DFT results

SrMgPt2Zn [I-4m2], Ca substituting for Sr, 1 in 5 | GGA-PBEsol | near-Fermi-level density of states (DOS, window half-width ≈ 0.4 eV) 0.350 states/eV per atom
Cr2AlB2 MAB phase, vanadium replacing Cr, 25% V | GGA-PBEsol | near-Fermi-level density of states (DOS, window half-width ≈ 0.4 eV) 0.669 states/eV per atom